formula	symmetry	system	measured	functional	result
Fe3Sn	P63/mmc	-	ordered moment = 2.27 μB (D0_19, for Fe, 77 K)	DFT (r2SCAN)	density of states within about 0.4 eV of the Fermi level 0.518 states/eV per atom; spin polarisation near the Fermi level -25.71 %; largest spin moment on one atom 2.610 μB
Au₂AgSn	P4/mmm, no. 123	Pt dopant on an Ag site (Pt(Ag)), 1 in 8	-	r²SCAN+SOC	density of states within about 0.4 eV of the Fermi level 0.299 states/eV per atom